We ran r2SCAN on Si_Ga at the P core of the 30° Shockley partial dislocation in gallium phosphide (GaP) [F4̄3m] (Burgers vector 1/6⟨112⟩, line along ⟨110⟩, glide plane (111), core structure: glide set, with its core atoms paired along the line, one defect per 15.4 Å of line) and found that its distance between Si and its closest neighboring atom at the core, charge -1 is 2.21 Å, its net atomic charge of Si at the dislocation core from Löwdin population analysis, charge state -1 is 0.47 e, its separation between the most favourable binding site and the centre of the dislocation core in charge state -1 is 3.0 Å and its excess Voronoi volume, in the undecorated dislocation core, of the lowest-energy site for defect charge -1 is 1.0 %.